| Compound | System | Theory | Cell length a [Å] | b-axis length [Å] | Mean NN distance [Å] | Vertical distance between the top and bottom atoms [Å] |
|---|---|---|---|---|---|---|
| ScNbSe2Te2 | sheet | DFT-PBE | 3.672 | 6.605 | 2.699 | 3.774 |